DFT results

Within transition-state theory on r2SCAN+rVV10, the reaction O-[C4H12NSi]* + HfI4 → O-HfI3* + [C4H12NSi]I at a full inhibitor layer of bis(dimethylamino)dimethylsilane (bound by SiMe2(NMe2)2 + H* → SiC4H12N* + C2H7N; 2.1 per nm²) on a-SiO2 (4.1 OH/nm²) (cell footprint 1.45 nm², gas pressure set to 10 Pa) (remark: not checked against measurements; one patch of a glass that a learned potential made; the slab has a lower form; with estimated vibrations) is found to have a log10 of the net rate per site in s⁻¹ at 150 °C, ignoring competing reactions of -14.3, a log10 of the net rate per site in s⁻¹ at 250 °C, ignoring competing reactions of -11.9 and a log10 of the net rate per site in s⁻¹ at 350 °C, ignoring competing reactions of -10.3.